DFT results

NaB6C in Amm2 / PET-MAD-S 1.6 (machine-learned potential) / incompressibility: 187 GPa
Zn2GaNO2 in Cmc21 / PBEsol / incompressibility: 154 GPa
Hf6CN5 in C2/m / MACE-MPA-0 (machine-learned potential) / incompressibility: 278 GPa
Cd3Zn2TeSe4 in Cm / HSE06 / incompressibility: 51 GPa